compound & space group & case & method & average DOS within approximately ±0.4 eV of the Fermi level [states/eV per atom] \\
\hline
SnIn$_{8}$Ca$_{2}$ & Cmmm, no. 65 & Pb-for-In substitution (site 3 of 3), substituted fraction x = 1/24 & HSE12s & 0.440 \\